Calculated properties

crystal  space group  system  method  remark  result
H3O⁺-mediated hydrolytic cleavage of the Si-O linkage in Si(CH2CH2CF3)(CH3)2-OSiH3, a cluster model for a silylated oxide or low-k dielectric film, in water  -  3 further explicit waters, etchant at 1 mol/L, associative path  B3LYP-D4/C-PCM  this method missed its lab check; probably too high, as the hydronium must stay beside the bond  free energy difference at 25 °C between the two points that fix the ωB97M-V barrier (upper minus lower) 108.2 kJ mol⁻¹
hydroxylated α-Al2O3(0001), with 15.3 bridging OH per nm²  -  surface O atom (bonded to H and 2 Al, and to Ta of the adsorbate; donating 2 H bonds to O; 0.2 Å above the adsorbate-free surface's top heavy atom) beside intact adsorbed Ta(NtBu)(NMe2)3, coverage 0.73 per nm²  r2SCAN on r2SCAN+rVV10 geometries  -  O Bader charge (ground state) -1.50 e; final-state Bader charge of O, including the core-hole charge -0.93 e
OZn  -  complex formed by a sulfur dopant on an oxygen site and a sulfur dopant on an oxygen site, charge +1, spin 1/2, about Cs symmetry, nucleus: Zn with 3 O at 1.94 to 1.95 Å and 1 S at 2.29 Å, 2.29 Å from the atom with the most spin, mean of 2 alike  PBEsol on HSE06 geometries  this charge is never the stable one  zinc-67 nuclear quadrupole coupling constant (NQCC) 16.7 MHz; atomic spin population (Voronoi partitioning) 0.006 electrons
the gas-phase reaction MoH2Cp2 + cyclo[CH2SiH2CH2SiH2] → MoH(CH2SiH2CH2SiH3)Cp2  -  second reactant: a molecular model of a carbosilane ring of two Si; surface modeled: a low-k organosilicate  PW6B95-D3(BJ)//ωB97X-D3(BJ)  not checked against measurements  ΔH‡ (298 K, singlet path, vs. separated reactants) 227.2 kJ mol⁻¹
clean Al(111) surface  -  F atom (bonded to Al of the surface; one of 2 alike) of reacted hexafluorobutadiene (split into 2 × F (on Al) and C4F4 (on Al)), coverage 0.91 per nm²  PBEsol ΔSCF on r2SCAN+rVV10 geometries  not checked against measurements; other products may be lower  ΔE_B(F 1s) + Φ(adsorbate-free surface), relative to gaseous C4F6 F bonded to C at 1.31 Å -6.93 eV
amorphous mixed oxide of indium, gallium and zinc in the atomic proportions 1:1:4  -  O atom (bonded to 2 In and 2 Zn; 3.44 Å from the defect) at an O vacancy (charge 0; the missing O was bonded to 2 In and 2 Zn; nearest metals In at 1.5 Å, Zn at 1.8 Å, Zn at 2.2 Å, Ga at 3.0 Å and In at 3.1 Å)  HSE06 on r2SCAN geometries  such values missed their lab check; a learned potential made the glass  ¹⁷O C_Q -4.26 MHz
2H-S2W  -  complex formed by a tungsten monovacancy and a carbon dopant on a sulfur site, 2H polytype, at the measured lattice, charge 0, C1 symmetry  RPBE  -  average distance between the defect C atom and 3 neighboring S atoms 1.808 angstrom
RuSi  Pm-3m  osmium diffusion by exchange with a vacancy, on Ru's site, paired with a vacancy of Ru  RPBE on r2SCAN geometries  not checked against measurements; sensitive to the numerical settings; activation energies built on it missed their lab check  migration barrier in all three dimensions 4.20 eV; highest saddle-point energy for solute jumps, relative to the most stable solute–vacancy pair 4.20 eV